{"compound": "B2 ScRu", "method": "r²SCAN", "density of electronic states g(E) within roughly 0.2 eV on either side of the Fermi level [states/eV per atom]": 0.804, "Fermi-surface average of vF [10⁵ m/s]": 5.852, "shear modulus (VRH average) [GPa]": 56.62, "isotropic Young's modulus in the Voigt–Reuss–Hill (VRH) scheme [GPa]": 151.1, "elastic modulus C11 [GPa]": 257.6, "elastic modulus C12 [GPa]": 99.10, "lab value": "Young's modulus = 155 GPa (B2)"}
{"compound": "Hg2PBr", "space_group": "P3m1", "method": "PBEsol+D3(BJ)", "density of electronic states g(E) within roughly 0.2 eV on either side of the Fermi level [states/eV per atom]": 0.271, "Fermi-surface average of vF [10⁵ m/s]": 6.745}
{"compound": "Ca2HfRuO6", "space_group": "C2/m", "method": "PBEsol", "density of electronic states g(E) within roughly 0.2 eV on either side of the Fermi level [states/eV per atom]": 0.297, "spin polarization near the Fermi level [%]": -98.84, "maximum site-projected spin moment [Bohr magnetons]": 1.389}
{"compound": "ThIr₂Si₂", "space_group": "P4/nmm", "system": "biaxially strained by +3% in the (001) plane", "method": "r²SCAN", "density of electronic states g(E) within roughly 0.2 eV on either side of the Fermi level [states/eV per atom]": 0.459, "ΔE vs. the undeformed cell [meV/atom]": 26.80, "mean biaxial stress (tension positive) [GPa]": 8.221}